Computed values

We ran r²SCAN+rVV10 on a single Mo adatom on Ta(110) with Ga in a quarter of its top layer (remark: not checked against measurements; the added element's arrangement is assumed) and found that its hopping diffusion barrier in the easiest direction is 1.426 eV and its barrier for exchange with a surface atom is 1.180 eV.

We ran RPBE on a single Ag atom adsorbed on Cu(111) (remark: the same calculation in r2SCAN+rVV10 missed its lab check on barriers) and found that its hopping diffusion barrier in the easiest direction is 0.037 eV.

We ran RPBE on a single Co adatom on one layer of pseudomorphic Ta on Mo(110) (remark: not checked against measurements; functionals disagree on its spin; the added element's arrangement is assumed) and found that its hopping diffusion barrier in the easiest direction is 0.509 eV.

We ran r²SCAN+rVV10 on a single W adatom on Ru(0001) with In in a quarter of its top layer (remark: not checked against measurements; the slab's magnetism may be an artefact; the added element's arrangement is assumed) and found that its hopping diffusion barrier in the easiest direction is 2.409 eV and its barrier for exchange with a surface atom is 2.432 eV.